Hf2TiSi2 (space group P4/mbm), (210) surface by r²SCAN => surface energy 2.37 J/m2
LaPd2Ge3 (space group #139) by r²SCAN => volume 19.8 Å3/atom
SrPtSi2 (100) (space group #63) by r2SCAN+rVV10 => surface energy 1.24 J/m2
Ag8Zn16Al7BO32 (space group I-42m) by r2SCANh => theoretical band gap with SOC 1.58 eV, density 5.76 g/cm³, E_hull (compound itself excluded from the hull) 87 meV per atom
Zr7N8 (space group P-1), (-212) surface by r²SCAN => Ead (intact H2O, r2SCAN) -0.91 eV
8H-silicon carbide by QSGW with the vertex => fundamental gap from vertex-corrected quasiparticle self-consistent GW 3.30 eV, vertex-corrected QSGW direct band gap 4.49 eV; vs measured: band gap 2.86 eV (8H, indirect, exciton gap); SiC (3C, F-43m): smallest direct gap 6.0 eV (298 K)
orthorhombic lanthanum vanadite, bands: r2scan, kelvin: 600 by r2SCAN+DMFT on the frontier bands at 600 K => instantaneous on-site magnetic moment along a single axis from dynamical mean-field theory applied to the frontier bands 1.98 μB
Cs3Tb2Br9 (11-20) (space group #167) by r2SCAN+rVV10 => surface energy 0.17 J/m2
ScCo2Ga (space group Fm-3m), neutral Co vacancy by r²SCAN => vacancy-induced change in total magnetic moment 0.09 μB
YAu3(NO2)4(NO3)16 (10-2) (space group #2) by r2SCAN+rVV10 => IP 7.85 eV
DyFe2SiC (112) (space group #63) by RPBE => H adsorption energy (RPBE) -0.88 eV
Mg3Pt2Ga (space group Fd-3m) by r²SCAN => density 8.53 g/cm³, E_hull (compound itself excluded from the hull) 8 meV per atom, cohesive energy 3.99 eV atom⁻¹, total density of states (TDOS) at EF 0.36 per eV per atom